We ran hybrid DFT (HSE06) on a vanadium-for-Pt substitution (site 2 of 2) in ordered HfPtSe₁.₅Te₂.₅ in #1 (1 in 4) and found that its density of states within about 0.4 eV of the Fermi energy is 0.180 states/eV per atom, its spin polarization near the Fermi level is 18.86 %, its total magnetization of the cell is 1.493 μB and its largest local spin magnetic moment μ_spin is 1.863 μB.
We ran AM05 on Hf₅ZrN₅ in #12 and found that its density of states within about 0.4 eV of the Fermi energy is 0.356 states/eV per atom.
When a Sb-for-S substitution (Sb(S)) (site 2 of 3) in HfSnS₃Te in #156 (1 in 12) is calculated with rVV10 (remark: doubtful), the density of states within about 0.4 eV of the Fermi energy is 0.388 states/eV per atom.
When an Ag-for-Mo substitution (Ag(Mo)) in Ta₃W₂Mo in #65 (16.7% Ag) is calculated with HSEsol, the density of states within about 0.4 eV of the Fermi energy is 0.542 states/eV per atom.
When Y₃Au₂Al₃ in #157 is calculated with DFT (LDA), the density of states within about 0.4 eV of the Fermi energy is 0.661 states/eV per atom.
We ran DFT (r2SCAN) on Sr₂MgRh₄As₃ in #21 and found that its density of states within about 0.4 eV of the Fermi energy is 0.526 states/eV per atom.
We ran optB88-vdW on a neutral Hf vacancy (13-fold site) in Hf6IrSb2 in P31m (27-atom cell) and found that its density of states within about 0.4 eV of the Fermi energy is 0.792 states/eV per atom.
When Ti2NbAl9 in Immm is calculated with hybrid DFT (HSE06), the density of states within about 0.4 eV of the Fermi energy is 0.282 states/eV per atom.